DFT results

[r²SCAN] Mo₃W (R3̄m), (0001)-oriented surface, 4.6-Å-thick slab: workfunction = 3.89 eV
[PBE] C₇Si (P3m1), (112̄0)-oriented surface, 6.6-Å-thick slab: workfunction = 5.06 eV
[PBEsol] MnMgGe, (001) slab, thickness ~13 Å, Al replacing the outermost Mg atoms: workfunction = 4.68 eV
[r²SCAN] titanium monoaluminide (TiAl) (P6̄m2), (112̄0)-oriented surface, 8.5-Å-thick slab: workfunction = 3.39 eV
[r²SCAN] yttrium dodecaboride (YB₁₂) (Fm3̄m), (001)-oriented surface, 11.2-Å-thick slab: workfunction = 5.35 eV [observed: YB12 (Fm-3m): work function = 4.59 eV (298 K)]
[PBE] MnNaH₄ (Cmmm), (010)-oriented surface, 13.5-Å-thick slab: workfunction = 4.56 eV
[vdW-DF-C09] Cu₄AgCo₂ (C2/m), (100)-oriented surface, 15.8-Å-thick slab: workfunction = 4.57 eV
[BLYP] vanadium(III) nitride (VN) (P6₃mc), (112̄0)-oriented surface, 8.9-Å-thick slab: workfunction = 3.53 eV [observed: VN (Fm-3m): work function = 2.75 eV (thermionic emission)]
[WC] AlSb, sheet: workfunction = 4.03 eV
[PBE] CoPd (R-3m), (11-20) surface, 5.4 Å film: workfunction = 4.51 eV
[PBE] FeNi (P6̄m2), (112̄0)-oriented surface, 6.2-Å-thick slab: workfunction = 3.76 eV
[PBEsol] Pt2GeSi (Pmc21), (010) surface, 6.0 Å film: workfunction = 4.85 eV